Simulation summary

Within LAK, MoTa5 in Cmmm is found to have an electronic density of states near the Fermi level (within about 0.2 eV) of 1.014 states/eV per atom.
Al4AuNiSr2 in Amm2 was studied in HSE06, where its electronic density of states near the Fermi level (within about 0.2 eV) equals 0.385 states/eV per atom.